| formula | symmetry | case | functional | work function Φ [eV] |
|---|---|---|---|---|
| LaYCu2Si2 | P-3m1 | (0001) surface, ending in La over CuSi | DFT (r2SCAN) | 3.3 |